Compound & Method & Remark & Thermochemical onset at 0 K [eV] \\
\hline
gas-phase dissociative electron attachment e⁻ + InMePh → InMe⁻ + Ph & PBE0-D3(BJ)//ωB97X-D3(BJ) & not checked against measurements & 1.31 \\